- YPtGa4 (Cmcm, no. 63): DFT-HSE06 (remark: doubtful: it includes the strain energy of another functional's geometry) formation enthalpy -0.8 eV/atom
- tetragonal VIr, Fe incorporated on the Ir sublattice, 1-in-16 replacement: DFT-r2SCAN density of states within about 0.4 eV of the Fermi energy 1.028 states/eV per atom
- LaRu2AlO6 (Pmn2_1, no. 31): MACE-MPA-0 (machine-learned potential) volume per atom 11 Å³/atom
- TaV2Ge6 (C222, no. 21), (001)-oriented surface, film 6.6 angstroms in thickness: DFT-r2SCAN work function Φ 4.4 eV
- Ba8Bi5Te (I-4), neutral Te-on-Bi antisite (site 2 of 2), 28-atom cell, from the pure elements: SevenNet-l3i5 (machine-learned potential) defect formation enthalpy ΔH_f -1.7 eV
- Ir4Mg3Si (Fmmm, no. 69): DFT-r2SCAN a 6.040 Å, unit cell dimension b 6.038 Å, c-axis length 12.28 Å, mass density 12.90 g cm⁻³, average nearest-neighbor distance 2.601 Å, average nearest-neighbor distance around Mg (CN = 8) 2.649 Å
- CsAlTe2 (C2/c, no. 15): DFT-r2SCAN average electron effective mass 0.69 mₑ
- Bi2Sb4Se3Te6 (P1, no. 1), S incorporated on the Se sublattice (next to 1 Bi and 5 Sb), 1-in-6 replacement: PET-MAD-S 1.6+D3(BJ) (machine-learned potential) substitutional energy 0.0 eV
- K2NaSbCl6 (R3), neutral K vacancy (site 1 of 2), 30-atom cell: DFT-HSE06 avg. 1NN radial relaxation around the defect (+ outward, − inward) 0.096 Å, largest host-atom relaxation distance 0.241 Å
- Sc2SeS (P63/mmc), neutral S vacancy, 32-atom cell, from the pure elements: DFT-PBEsol defect formation enthalpy ΔH_f 4.7 eV
- CuZn2GaTe4 (I-42m, no. 121), Bi incorporated on the Te sublattice, 1-in-16 replacement: DFT (LDA) (remark: doubtful: it includes the strain energy of another functional's geometry) substitutional energy 1.4 eV
- SiN2 (Pa-3, no. 205): rSCAN volume per atom 7 Å³/atom
- La16SiSb11Bi4 (I-42m): DFT-r2SCAN a 9.291 Å, c-axis length 26.27 Å
- TaCo2Ni (I-4m2), (100) surface, 9.0 Å film: DFT-PBEsol density of states within about 0.2 eV of the Fermi energy 1.206 states/eV per atom, spin polarization P close to the Fermi level -36.49 %, highest spin moment of any atom 1.507 Bohr magnetons
- KScSeTe (R3m, no. 160), neutral Sc-on-K antisite, periodic cell with 28 atoms: DFT-HSE06 calculated largest energy gap near the Fermi level 1.099 eV, calculated occupied-unoccupied gap 0.317 eV, total spin magnetic moment of the cell 2 Bohr magnetons, highest spin moment of any atom 0.728 Bohr magnetons
- RbCdInI6 (P312, no. 149): DFT-PBEsol formation enthalpy -0.9 eV/atom
- Pt4S3Se5 (Pm, no. 6), free-standing 2D crystal, layer count 2: HSE06+D3 (remark: doubtful) ionization potential (IP) 5.6 eV
- Ba2SrB2O6 (R-3m, no. 166), La incorporated on the Sr sublattice, 1-in-4 replacement: DFT-r2SCAN a 5.488 Å, c-axis length 19.21 Å, mean dopant-site bond length (CN = 6) 2.437 Å, volume change per atom 1.095 %
- Pt4Cu2Al9 (P-1, no. 2), neutral Al vacancy (next to 6 Al and 5 Pt), periodic cell with 30 atoms: DFT-HSE06 density of states within about 0.4 eV of the Fermi energy 0.203 states/eV per atom
- AuAsO4 (I-4, no. 82), (100)-oriented surface, film 9.0 angstroms in thickness: r2SCAN+D3(BJ) conduction band minimum below the vacuum level 6.2 eV
- YZr2Zn (P4mm): DFT-PBEsol density of states within about 0.4 eV of the Fermi energy 1.063 states/eV per atom
- Pt3Ni5 (C2/m, no. 12): DFT-r2SCAN a 11.16 Å, unit cell dimension b 2.658 Å, c-axis length 8.760 Å
- Hf3TiBi2P2 (P3m1, no. 156): r2SCAN+SOC density of states within about 0.4 eV of the Fermi energy 0.328 states/eV per atom
- CdI2 (R-3m), sheet, 1 layer: r2SCAN+D3(BJ) ionization potential (IP) 6.6 eV